wet-etch step in which F⁻(aq) cleaves the B-O bond of B(OH)2-OSi(OH)3 (model cluster for borosilicate glass), plus 3 explicit H2O, etchant conc. 1 M, proceeding associatively by ωB97M-V/SMD//B3LYP-D4 (remark: this method missed its lab check) -> gas-phase electronic component of the free-energy barrier at 25 °C 22.8 kJ mol⁻¹, implicit solvation term in ΔG‡ (25 °C) 46.5 kJ mol⁻¹, ZPE part of the Gibbs barrier (25 °C) -4.9 kJ mol⁻¹, thermal enthalpy contribution to the Gibbs free energy of activation at 25 °C 0.6 kJ mol⁻¹, −TΔS‡ at 25 °C -1.5 kJ mol⁻¹